Computed values

sinoite (N2OSi2), ruthenium atom occupying a silicon lattice site (RuSi) by HSE06 (remark: a further charge may be stable) → highest stable charge 1 e
RuCl(CO)2 adsorbed on Ru(0001) by r2SCAN+rVV10//rev-vdW-DF2 (remark: the same calculation in rev-vdW-DF2 missed its lab check) → formation energy (against Ru(s), CH4(g), H2O(g), HCl(g) and H2(g)) 1.72 eV
diamond (C), arsenic–magnesium complex (AsC–MgC), in its lowest form at each charge by HSE06 → change in formation energy at a hydrostatic volume change of -1.5% (charge -1, Fermi level at the valence band top) 876 meV, change in formation energy at a hydrostatic volume change of +1.5% (charge -1, Fermi level at the valence band top) -860 meV, change in formation energy at -2% biaxial strain in the (001) plane in the most favourable orientation (charge -1, Fermi level at the valence band top) 1910 meV, change in formation energy at +2% biaxial strain in the (001) plane in the most favourable orientation (charge -1, Fermi level at the valence band top) -2274 meV, change in formation energy at -1% strain under uniaxial stress along [110] in the most favourable orientation (charge -1, Fermi level at the valence band top) 347 meV, change in formation energy at +1% strain under uniaxial stress along [110] in the most favourable orientation (charge -1, Fermi level at the valence band top) -675 meV
the gas-phase reaction Co(acac)(CO)2 → Co(CO)2 + acac, acac: acetylacetonato by a collision-limit estimate on CCSD(T)//PBE0-D3(BJ) (remark: not checked against measurements; a ground state's spin is unsure) → log10 of an upper bound on the high-pressure rate constant in s⁻¹ (200 °C) -20.3, log10 of an upper bound on the high-pressure rate constant in s⁻¹ (300 °C) -13.5, log10 of an upper bound on the high-pressure rate constant in s⁻¹ (400 °C) -8.7